Computed values

Within PBEsol, VW₃CN₃ (space group P3m1, #156) is found to have a lattice constant a of 2.840 Å, a lattice constant c of 11.17 Å, a density of 13.98 g/cm³ and a mean distance to the nearest neighbour of 2.143 Å.

Within rev-vdW-DF2, In2Ga4TeS3Se2 (space group Cm) (remark: doubtful: it includes the strain energy of another functional's geometry) is found to have an energy of formation of -0.53 eV per atom.